Task: estimate the HSE06 result for polar orthorhombic (Pca21) HfO2 with La on 12.5% of the cation sites and compensating vacancies on 3.12% of the O sites, with the dopants clustered on neighbouring sites (stress-free, Hf28La4O62 cell, single domain, axis 1 the long one and 3 along the polarization as counted from fluorite) (remark: not checked against measurements; the polar phase is strongly distorted; functionals disagree widely).
Answer: e33 -0.57 C/m²

Q: What does r²SCAN ΔSCF on r²SCAN+rVV10 geometries give for a C atom (in a molecule with no bond to the surface; bonded to 3 F and C) of intact adsorbed CF3COOH on amorphous SiO2 bearing 4.1 OH groups per square nanometer (coverage 0.69 per nm²) (remark: not checked against measurements; one small patch, and a learned potential made the glass; the surface is metastable, as it has a lower form)?
A: The C 1s CLS vs. the C site with 3 F and one C as bonded neighbors in gas-phase CF3COOH is -0.87 eV, the C 1s chemical shift in the initial-state approximation, referenced to carbon bonded to 3 F and one C in the free CF3COOH molecule is -0.01 eV and the core-hole screening contribution to the C 1s binding energy shift with respect to C bound to 3 F and another C in gaseous CF3COOH is -0.86 eV.

Q: What does rev-vdW-DF2 give for the reaction SiHF3* → SiF3* + H* on Si-terminated C49-TiSi2(021) (axes a < c < b) (remark: this method missed its lab check; the saddle is mainly another motion than the bond's breaking)?
A: The intrinsic activation energy of the surface step, from the adsorbed reactant is 0.22 eV and the transition-state energy referenced to the vapour-phase reactant is 0.02 eV.

Task: estimate the RPBE result for AuAl2 [Fm-3m] (fluorite-type structure, in tension along [100], other stresses relaxed) (remark: past the first instability in r2SCAN).
Answer: true tensile stress σ at ε = 17.5% 9.74 GPa, true tensile stress σ at ε = 20% 11.0 GPa, true tensile stress σ at ε = 22.5% 12.2 GPa, true tensile stress σ at ε = 25% 13.1 GPa, true tensile stress σ at ε = 27.5% 14.2 GPa and true tensile stress σ at ε = 30% 15.1 GPa

Q: What does r²SCAN-D4//ωB97X-D3(BJ) give for the gas-phase oxidative addition Pt(CH3)2(CO) + Si2H6 → Pt(SiH3)2(CH3)2(CO) (remark: the same calculation in ωB97M-V missed its lab check on transition metals' reaction enthalpies; a species has a lower, rearranged form; the bond is only partly broken in the product)?
A: The ΔrH(298 K) is -111.9 kJ/mol.

Task: estimate the PBEsol ΔSCF on r²SCAN+rVV10 geometries result for an O atom (bonded to C and Si, and to Ru of the surface) of intact adsorbed SiMe3(OEt) on uncovered (0001) face of ruthenium (coverage 0.99 per nm²) (remark: not checked against measurements; at best metastable, as a reacted form is lower).
Answer: core-level O 1s binding-energy shift (relative to O bonded to C and Si in gaseous SiMe3(OEt), after adding the adsorbate-free surface's work function) 0.14 eV

Q: What does r²SCAN+rVV10 give for the band of the symmetric N-H stretch of hydrogen-bonded NH2 bonded to Si (the higher in wavenumber of 2 such; 2 modes per cell) at the reacting site after the step N-MoF5* + NH3 → N-MoF4(NH2)* + HF (earlier: MoF6 binds at N-H and loses F as HF; one surface proton had also moved) on β-Si3N4(0001) with 6.0 NH2 and 6.0 NH per nm² (1.5 nm² cell) (remark: the product may have lower forms)?
A: The mean bond distance of the stretching bonds is 1.011 angstrom, the Cartesian interatomic force constant along the bond is 42.0 eV/Å² and the H···F hydrogen-bond length is 2.14 angstrom.

Task: estimate the PBEsol on HSE06 geometries result for a tungsten-for-silicon substitution in 4H-silicon carbide (4H polytype, charge 0, spin 1, on the quasi-cubic site of Si, about C3v symmetry, nucleus: Si with 4 C at 1.87 to 1.89 Å, 3.2 Å from the atom with the most spin, mean of 3 alike).
Answer: spin-up minus spin-down electron count in the atom's Voronoi cell 0.025 electrons

Task: estimate the ωB97M-V//ωB97X-D3(BJ) result for gaseous SiBr2 (name: dibromosilylene) (remark: not checked against measurements).
Answer: EA_v 1.07 eV, EA (adiabatic) 1.35 eV and vertical photodetachment energy of the anion 1.55 eV

Q: What does r2SCAN give for an O atom (bonded to 1 Ga and 2 Zn at 1.83 to 2.02 Å) in amorphous gallium-zinc oxide (1:2 Ga:Zn) (defect-free, quenched sample 1) (remark: such values missed their lab check; a learned potential made the glass)?
A: The ¹⁷O QCC (C_Q) is 4.88 MHz and the electric-field-gradient (EFG) asymmetry η is 0.22.

Task: estimate the optB88-vdW//rev-vdW-DF2 result for the reaction SiH2N(CH3)2* → N(CH3)2* + SiH2* on Si-terminated TiSi(210) (axes b < c < a) (remark: the same calculation in rev-vdW-DF2 missed its lab check).
Answer: intrinsic activation energy of the surface step, from the adsorbed reactant 0.81 eV

Q: What does ωB97M-V/C-PCM//B3LYP-D4 give for HCl attack on a Si(OH)3-OSiH3 cluster representing SiO2 with Si–O bond rupture in aqueous medium (3 further explicit waters, etchant at 1 mol/L, its parts already together, associative path) (remark: this method missed its lab check; the change with temperature is unreliable)?
A: The per-bond log10 TST rate (rate in s⁻¹) for 1 M preassociated etchant at T = 80 °C is -1.0.